CoSi2 (Fm-3m), interstitial vanadium diffusion / r2SCAN meta-GGA / net Bader charge of the V atom in the transition state 0.78 e / transition-state vanadium magnetic moment 0.86 μB / relaxation volume at the saddle point 12.7 Å3 / shortest V-Si interatomic distance at the saddle point 2.29 Å / shortest V-Co interatomic distance at the saddle point 2.82 Å